Simulation summary

[HSE06] Rb3ClBr2 (P-3m1): calculated band-gap energy = 5.5 eV
[M06] Ag₂CdGeSe₂S₂ (P1): calculated band-gap energy = 2.1 eV
[PBE0] In₂Ga₂SbAs₃ (C2): calculated band-gap energy = 1.1 eV
[HSE06] Y₂VSbO₈ (I4̄m2): calculated band-gap energy = 5.0 eV